Computed values

At the DFT (PBEsol) level, GaN:Ca,Hf (16.7 and 16.7 cat%, respectively), layered hexagonal structure with the layers fixed flat (stress-free, Ga₃₂Ca₈Hf₈N₄₈ SQS supercell, one configuration) (remark: not checked against measurements) shows an energy relative to the wurtzite phase of 217.1 meV per formula unit.

At the DFT-LDA level, hexagonal AlN (layered, basal planes fixed flat) with site occupancies of 2.08% Mg (cation) and 2.08% O (anion) (stress-free, Al₄₇MgN₄₇O SQS supercell, one configuration) (remark: not checked against measurements) shows an energy relative to the wurtzite phase of 170.4 meV per formula unit.

At the r2SCAN+rVV10 level, rs-Ga₀.₇₅Sc₀.₂₅N with 25 cation% Al (stress-free, Ga₂₄Sc₁₂Al₁₂N₄₈ SQS supercell, one configuration) (remark: this method missed its lab check) shows an energy relative to the wurtzite phase of 381.9 meV per formula unit.

According to r2SCAN meta-GGA, zinc-substituted zincblende GaN with a cation-site dopant fraction of 18.8% balanced by vacancies at 6.25% of the nitrogen positions (stress-free, Ga₃₉Zn₉N₄₅ SQS supercell, one configuration) (remark: not checked against measurements) has an energy relative to the wurtzite phase of 32.1 meV per formula unit.